rhombohedral AlIrF₆ (R3̄), at 300 K; r2SCAN; frequency at 50% cumulative lattice thermal conductivity 65 1/cm; frequency at 90% cumulative lattice thermal conductivity 187 1/cm
cubic TiCoBi (F4̄3m), at 300 K; r2SCAN; frequency at 50% cumulative lattice thermal conductivity 72 1/cm; frequency at 90% cumulative lattice thermal conductivity 111 1/cm
rhombohedral Sr₃AgSbO₆ (R3̄c), at 600 K; r2SCAN; frequency at 50% cumulative lattice thermal conductivity 64 1/cm; frequency at 90% cumulative lattice thermal conductivity 268 1/cm
Sm3GaO6 (Cmc21), at 600 K; r2SCAN; frequency at 50% cumulative lattice thermal conductivity 52 1/cm; frequency at 90% cumulative lattice thermal conductivity 146 1/cm
monoclinic Ni₄Ge₃Si (P2₁/m), at 300 K; r2SCAN; frequency at 50% cumulative lattice thermal conductivity 69 1/cm; frequency at 90% cumulative lattice thermal conductivity 145 1/cm
hexagonal TaRu₇ (P6̄m2), at 300 K; r2SCAN; frequency at 50% cumulative lattice thermal conductivity 118 1/cm; frequency at 90% cumulative lattice thermal conductivity 189 1/cm
cubic TlPd₃O₄ (Fm3̄m), at 300 K; r2SCAN; frequency at 50% cumulative lattice thermal conductivity 99 1/cm; frequency at 90% cumulative lattice thermal conductivity 252 1/cm
cubic Na₂WO₄, at 300 K; r2SCAN; frequency at 50% cumulative lattice thermal conductivity 56 1/cm; frequency at 90% cumulative lattice thermal conductivity 253 1/cm
defect chalcopyrite ZnIn₂Te₄, at 300 K; r²SCAN+rVV10; frequency at 50% cumulative lattice thermal conductivity 29 1/cm; frequency at 90% cumulative lattice thermal conductivity 55 1/cm
tetragonal CoGa₂S₄ (I4̄2m), at 600 K; r2SCAN; frequency at 50% cumulative lattice thermal conductivity 54 1/cm; frequency at 90% cumulative lattice thermal conductivity 110 1/cm
monoclinic Ca₂Ni₃O₈ (C2/m), at 600 K; r²SCAN+U; frequency at 50% cumulative lattice thermal conductivity 90 1/cm; frequency at 90% cumulative lattice thermal conductivity 241 1/cm
rhombohedral CoHfF₆ (R3̄), at 300 K; r²SCAN+U; frequency at 50% cumulative lattice thermal conductivity 57 1/cm; frequency at 90% cumulative lattice thermal conductivity 181 1/cm
orthorhombic Gd₄GeO₈ (Pnma), at 600 K; r2SCAN; frequency at 50% cumulative lattice thermal conductivity 63 1/cm; frequency at 90% cumulative lattice thermal conductivity 250 1/cm
monoclinic Ba₂Pd(AsO₄)₂ (C2/m), at 300 K; r2SCAN; frequency at 50% cumulative lattice thermal conductivity 43 1/cm; frequency at 90% cumulative lattice thermal conductivity 204 1/cm
monoclinic BaCaVO(PO₄)₂ (P2₁/c), at 600 K; r²SCAN+U; frequency at 50% cumulative lattice thermal conductivity 51 1/cm; frequency at 90% cumulative lattice thermal conductivity 355 1/cm
Mg3ZnO4 (Pm-3m), at 300 K; r2SCAN; frequency at 50% cumulative lattice thermal conductivity 82 1/cm; frequency at 90% cumulative lattice thermal conductivity 347 1/cm
CaSiTeO6 (P312), at 300 K; r2SCAN; frequency at 50% cumulative lattice thermal conductivity 101 1/cm; frequency at 90% cumulative lattice thermal conductivity 186 1/cm
orthorhombic La₃AlO₆ (Cmc2₁), at 600 K; r2SCAN; frequency at 50% cumulative lattice thermal conductivity 48 1/cm; frequency at 90% cumulative lattice thermal conductivity 304 1/cm
hexagonal CoRu₃ (P6̄m2), at 300 K; r2SCAN; frequency at 50% cumulative lattice thermal conductivity 155 1/cm; frequency at 90% cumulative lattice thermal conductivity 215 1/cm
CdCl2-type NiCl₂, at 600 K; r²SCAN+U+rVV10; frequency at 50% cumulative lattice thermal conductivity 89 1/cm; frequency at 90% cumulative lattice thermal conductivity 163 1/cm
perovskite GdGaO₃, at 600 K; r2SCAN; frequency at 50% cumulative lattice thermal conductivity 64 1/cm; frequency at 90% cumulative lattice thermal conductivity 253 1/cm
tetragonal Ga₂SbP (I4̄2d), at 300 K; r2SCAN; frequency at 50% cumulative lattice thermal conductivity 49 1/cm; frequency at 90% cumulative lattice thermal conductivity 90 1/cm
hexagonal BaFe₄O₇ (P6₃/m), at 600 K; r²SCAN+U; frequency at 50% cumulative lattice thermal conductivity 52 1/cm; frequency at 90% cumulative lattice thermal conductivity 231 1/cm
orthorhombic CaIn₂O₄ (Pnma), at 300 K; r2SCAN; frequency at 50% cumulative lattice thermal conductivity 70 1/cm; frequency at 90% cumulative lattice thermal conductivity 215 1/cm